DFT results

According to PBEsol, titanium molybdenum silicide (Ti3MoSi2) (P-3m1, #164) (with the lattice vectors of Ti3MoAl2) has a ρλ product along [001] of 10.58 10⁻¹⁶ Ω m².
At the r²SCAN level, Ni2In-type dimagnesium stannide shows a ρλ product along [001] of 11.88 10⁻¹⁶ Ω m².